| Crystal | Space group | Functional | Density of states within about 0.2 eV of the Fermi energy [states/eV per atom] | Spin polarization around the Fermi energy [%] | max. atomic spin moment m_s [μ_B] |
|---|---|---|---|---|---|
| MnFe5Co2 | Pmmm | vdW-DF2 | 0.906 | 36.56 | 2.553 |